Calculated properties

Q: What does r²SCAN+rVV10 give for tetragonal SrMnInP in P4/nmm, No. 129?
A: The density of states within about 0.2 eV of the Fermi level is 0.558 states/eV per atom, the spin polarisation near the Fermi level is -27.64 % and the largest spin moment on one atom is 3.989 μB.

Task: estimate the LDA result for cubic AsSb in Fm-3m, No. 225 (remark: doubtful: the k-mesh, or the interpolation on it, may be too coarse).
Answer: density of states within about 0.2 eV of the Fermi level 0.302 states/eV per atom and mean Fermi velocity 7.311 10⁵ m/s

Q: What does r²SCAN give for omega-Mo (remark: doubtful: the cell is unstable against strain in DFT)?
A: The elastic constant C11 is 309.5 GPa, the elastic constant C12 is 275.3 GPa, the elastic constant C13 is 130.7 GPa, the elastic constant C33 is 571.1 GPa and the elastic constant C44 is -50.46 GPa.

Q: What does AM05 give for cubic Ca$_{2}$ZnSn in Fm-3m, No. 225?
A: The formation energy is -0.49 eV/atom.

Q: What does LDA give for rhombohedral BiAsS$_{3}$ in R3m, No. 160?
A: The formation energy is -0.29 eV/atom.

Task: estimate the HSE06 result for rhombohedral PdPt$_{3}$Se$_{8}$ in R-3, No. 148.
Answer: volume 19.7 Å³/atom

Q: What does r²SCAN give for VCu8 in I4/mmm (+3% uniaxial strain along [001]) (remark: not the ground state)?
A: The magnetic moment is 0.31 μB/atom.

Q: What does LAK give for orthorhombic Cd$_{4}$MgBeSe$_{4}$Te$_{2}$ in Pmm2, No. 25 (under 3 GPa)?
A: The calculated band gap is 1.67 eV.